Computed values

We ran PET-MAD-S 1.6 (machine-learned potential) on K3H2F (P-3m1) (remark: without LO-TO splitting) and found that its top optical phonon is 801 cm⁻¹.

We ran DFT-PBEsol on ordered Al0.25In0.75P0.5As0.25Sb0.25 (P1) (+2% uniaxial strain along [010], other dimensions held) (remark: without LO-TO splitting) and found that its top optical phonon is 392 cm⁻¹.

We ran DFT (LDA) on RuCo2Ga (Fm-3m) (remark: without LO-TO splitting) and found that its top optical phonon is 233 cm⁻¹.

When Ga4Al2N4SbP (Cm) is calculated with DFT (r2SCAN) (remark: without LO-TO splitting), the top optical phonon is 663 cm⁻¹.

When NbPt (P4/nmm) is calculated with HSEsol (remark: without LO-TO splitting), the top optical phonon is 262 cm⁻¹.

When Sr2MgSb2 (Cmc21) (-0.8% uniaxial strain along [001]) is calculated with PET-MAD-S 1.6 (machine-learned potential) (remark: without LO-TO splitting), the top optical phonon is 254 cm⁻¹.

We ran hybrid DFT (HSE06) on NaRuPb2O6 (R3) (remark: doubtful: it relaxed to a cell whose proportions differ from the given one's by over 8%; without LO-TO splitting) and found that its top optical phonon is 659 cm⁻¹.

When La4Zn2O (I4/mmm) is calculated with DFT-PBEsol (remark: without LO-TO splitting), the top optical phonon is 340 cm⁻¹.

We ran BEEF-vdW on YCo2Ge2 (I4/mmm) (+3% biaxial strain in the (001) plane) (remark: without LO-TO splitting) and found that its top optical phonon is 271 cm⁻¹.

We ran DFT-PBEsol on NbMnRuIr (F-43m) (-0.5% biaxial strain in the (111) plane) (remark: without LO-TO splitting) and found that its top optical phonon is 234 cm⁻¹.

When HfCuAl (P-6m2) is calculated with SevenNet-l3i5 (machine-learned potential) (remark: without LO-TO splitting), the top optical phonon is 311 cm⁻¹.

When CoPt4Ni (P4/mmm) (+2.25% uniaxial strain along [100]) is calculated with DFT (r2SCAN) (remark: without LO-TO splitting), the top optical phonon is 247 cm⁻¹.

When Hf2GaGe3 (R-3m) is calculated with PET-OMAD-S (machine-learned potential) (remark: without LO-TO splitting), the top optical phonon is 282 cm⁻¹.

We ran DFT (r2SCAN) on Pd3FeAg2 (P4/mmm) (remark: without LO-TO splitting) and found that its top optical phonon is 238 cm⁻¹.

When LaAgAl6 (P4/mmm) is calculated with PET-OMat-S (machine-learned potential) (remark: without LO-TO splitting), the top optical phonon is 404 cm⁻¹.

We ran HISS on LaScS2 (P4/mmm) (remark: without LO-TO splitting) and found that its top optical phonon is 340 cm⁻¹.

We ran r²SCAN+D3(BJ) on γ-GaSe (R3m) (+3% shear strain between [11-20] and [1-100]) (remark: without LO-TO splitting) and found that its top optical phonon is 310 cm⁻¹. In experiments on unstrained GaSe (γ, R3m), the highest zone-centre phonon is 307.4 cm⁻¹ (single crystal, 298 K, A1 mode, Raman scattering).

When CdMgS2 (Pmn21) is calculated with DFT (r2SCAN) (remark: without LO-TO splitting), the top optical phonon is 352 cm⁻¹.

We ran DFT (r2SCAN) on Ti2V3C4 (C2/m) (at 12 GPa) (remark: without LO-TO splitting) and found that its top optical phonon is 785 cm⁻¹.

When WMnFeAl (F-43m) is calculated with optB88-vdW (remark: without LO-TO splitting), the top optical phonon is 340 cm⁻¹.

When Sn2Pb3Si3 (Cmm2) (+1% biaxial strain in the (001) plane, other dimensions held) is calculated with DFT-PBEsol (remark: without LO-TO splitting), the top optical phonon is 357 cm⁻¹.

When In4GaP4Bi (Imm2) is calculated with hybrid DFT (HSE06) (remark: without LO-TO splitting), the top optical phonon is 334 cm⁻¹.

When Sc4Al3N7 (R3m) is calculated with DFT-PBEsol (remark: without LO-TO splitting), the top optical phonon is 737 cm⁻¹.

We ran DFT (LDA) on Sc2S2Te (Immm) (remark: without LO-TO splitting) and found that its top optical phonon is 344 cm⁻¹.

When CsClF6 (R-3m) (+2% uniaxial strain along [11-20], other dimensions held) is calculated with DFT (r2SCAN) (remark: without LO-TO splitting), the top optical phonon is 597 cm⁻¹.

When GaCl (C2/m) (+3.6% shear strain between [100] and [010]) is calculated with rVV10 (remark: doubtful: it relaxed to a cell whose proportions differ from the given one's by over 8%; without LO-TO splitting), the top optical phonon is 291 cm⁻¹.

When ordered In0.5Al0.5P (I-42d) (-1.5% biaxial strain in the (001) plane) is calculated with PET-OMat-S (machine-learned potential) (remark: without LO-TO splitting), the top optical phonon is 437 cm⁻¹.

We ran PET-OMAD-S (machine-learned potential) on Ag2CdSiSe3Te (Cm) (-1.5% biaxial strain in the (100) plane) (remark: without LO-TO splitting) and found that its top optical phonon is 401 cm⁻¹.

We ran HSE06+D3(BJ) on TiAs2O6Br2 (P-3) (remark: doubtful: the cells may differ in a second way, such as a distortion that only some of them made, so their differences needn't come from the stated change; without LO-TO splitting) and found that its top optical phonon is 1018 cm⁻¹.

We ran MACE-MPA-0 (machine-learned potential) on CaAl2O4 (P6322) (remark: without LO-TO splitting) and found that its top optical phonon is 1051 cm⁻¹.

We ran MACE-MPA-0 (machine-learned potential) on Cs2Ag2ZrS3Se (P1) (remark: without LO-TO splitting) and found that its top optical phonon is 343 cm⁻¹.

When Zn2SCl2 (P-3m1) is calculated with HSE06+D3 (remark: without LO-TO splitting), the top optical phonon is 296 cm⁻¹.